{"compound": "(2×1)-reconstructed Si0.5Ge0.5(100) surface with one H bonded to each dimer atom and 2.4 HCl per nm² added afterward", "system": "recoil ejection of GeH2 from the surface, kick along the outward normal to the group GeH2 as a whole, which has 2 Ge-Si bonds to the surface and whose Ge lies 3.18 Å below the highest atom, 1.22 nm² cell at 0 K, one trajectory after a recoil of 6.415 eV", "method": "r2SCAN molecular dynamics", "Δr_max of the slab atoms as the ejected GeH2 comes clear [angstrom]": 0.43}
{"compound": "initially adsorbate-free Al(111) slab with O added at an areal density of 21.8 nm⁻²", "system": "recoil ejection of AlO from the surface, kick along the outward normal to the group AlO as a whole with ligands that it shared with its neighbours, which has 4 Al-Al, 3 Al-O and 2 O-Al bonds to the surface and whose Al lies 0.66 Å below the highest atom, 0.83 nm² cell at 0 K, one trajectory after a recoil of 15.28 eV", "method": "r2SCAN molecular dynamics", "Δr_max of the slab atoms as the ejected AlO comes clear [angstrom]": 1.31}
{"compound": "initially bare amorphous HfO2, then modified (O replaced by 2 Cl: 5.0 per nm²)", "system": "recoil ejection of HfCl4 from the surface, kick along the outward normal to the group HfCl4 as a whole with ligands that it shared with its neighbours, which has 1 Hf-O, 1 Hf-Cl and 1 Cl-Hf bonds to the surface and whose Hf lies 1.94 Å below the highest atom, 1.19 nm² cell at 0 K, one trajectory after a recoil of 2.581 eV", "method": "r2SCAN molecular dynamics", "remark": "may be off, as the trajectory didn't conserve energy well; a learned potential made the glass", "Δr_max of the slab atoms as the ejected HfCl4 comes clear [angstrom]": 0.70}
{"compound": "initially bare Mo(100), then modified (added F: 7.6 per nm²)", "system": "recoil ejection of MoF from the surface, kick along the outward normal to the group MoF as a whole with ligands that it shared with its neighbours, which has 9 Mo-Mo, 1 Mo-F and 1 F-Mo bonds to the surface and whose Mo lies 1.52 Å below the highest atom, 0.79 nm² cell at 0 K, one trajectory after a recoil of 8.575 eV", "method": "r2SCAN molecular dynamics", "Δr_max of the slab atoms as the ejected MoF comes clear [angstrom]": 0.58}